First-principles data

corundum (alumina), substitutional Ca impurity at the Al site complexed with a substitutional Si impurity at the Al site, charge 0, atom: Ca with 6 O at 2.07 to 2.33 Å, part of the defect / r²SCAN ΔSCF (remark: such values missed their lab check, which had only other elements) / core-level Ca 2p binding-energy shift (relative to Ca on Al's site at charge -1): 0.55 eV / initial-state part of the Ca 2p shift (relative to Ca on Al's site at charge -1): 0.57 eV / final-state (screening) part of the Ca 2p shift (relative to Ca on Al's site at charge -1): -0.02 eV
monoclinic zirconia [P2_1/c], substitutional C impurity at the O site complexed with a substitutional Ca impurity at the Zr site, charge -2, on the O site with 3 Zr at 2.05 to 2.16 Å, atom: Ca with 6 O at 2.20 to 2.38 Å, part of the defect / r²SCAN ΔSCF (remark: such values missed their lab check, which had only other elements) / core-level Ca 2p binding-energy shift (relative to Ca on Zr's site at charge -2): 0.28 eV / initial-state part of the Ca 2p shift (relative to Ca on Zr's site at charge -2): 0.38 eV / final-state (screening) part of the Ca 2p shift (relative to Ca on Zr's site at charge -2): -0.10 eV